First-principles data

| Formula | Symmetry | Functional | Remark | Result | experiment |
|---|---|---|---|---|---|
| orthorhombic SrPtO3 | Cmcm | r2SCAN | - | high-frequency dielectric constant 6.58; ionic dielectric constant 5.31; n 2.57; linear birefringence 0.578; sub-bandgap reflectance 0.193; electronic polarizability α_e 9.67 Å³ per formula unit | - |
| orthorhombic Gd3AlO6 | Cmc2_1 | r²SCAN and HSE06 | - | high-frequency dielectric constant 3.68; ionic dielectric constant 10.6; n 1.92; linear birefringence 0.018; sub-bandgap reflectance 0.099; electronic polarizability α_e 15.4 Å³ per formula unit | - |
| rhombohedral ZnIn2SnF6 | R-3 | r2SCAN | has imaginary modes | high-frequency dielectric constant 4.98; n 2.23; linear birefringence 0.704; sub-bandgap reflectance 0.145; electronic polarizability α_e 21.8 Å³ per formula unit; highest infrared-active longitudinal optical mode frequency 367 1/cm | - |
| triclinic BaBiO(AsO4) | P-1 | HSE06 | - | high-frequency dielectric constant 3.42; n 1.85; linear birefringence 0.137; sub-bandgap reflectance 0.089; electronic polarizability α_e 14.7 Å³ per formula unit | - |
| CoFeP4O12 | C2/c | r²SCAN+U and HSE06 | - | high-frequency dielectric constant 2.67; ionic dielectric constant 3.38; n 1.63; linear birefringence 0.017; sub-bandgap reflectance 0.058; electronic polarizability α_e 18.5 Å³ per formula unit | - |
| antipolar orthorhombic ZrO2 | - | r2SCAN | - | high-frequency dielectric constant 5.08; ionic dielectric constant 19.3; n 2.25; linear birefringence 0.067; sub-bandgap reflectance 0.148; electronic polarizability α_e 4.66 Å³ per formula unit | ZrO2 (baddeleyite, P21/c): size of the birefringence = 0.07 (greatest minus least index); ZrO2 (phase not stated): refractive index = 2.1 (at 633 nm); ZrO2 (tetragonal, P42/nmc): electronic permittivity = 4.9 (average over directions) |
| monoclinic MgMnSi2O6 | C2/c | HSE06 | - | high-frequency dielectric constant 2.79; n 1.67; linear birefringence 0.008; sub-bandgap reflectance 0.063; electronic polarizability α_e 10.2 Å³ per formula unit | MgMnSi2O6 (kanoite, P21/c): refractive index = 1.715 (at 589 nm, least principal value, natural, Mn1.02Mg0.88Fe0.10) |
| triclinic In2CrF6 | P-1 | r²SCAN+U and HSE06 | - | high-frequency dielectric constant 2.80; ionic dielectric constant 5.75; n 1.67; linear birefringence 0.186; sub-bandgap reflectance 0.064; electronic polarizability α_e 12.3 Å³ per formula unit | - |